[DFT (PBE)] BaSr3Zr4O12 (Im-3m): V/N = 14.7 Å³/atom
[MACE-MPA-0+D3(BJ) (machine-learned potential)] Ga2AlP2Sb (P3m1), S_P (next to 1 Al and 3 Ga), on 1 of 8 sublattice sites: ΔE_sub = -0.44 eV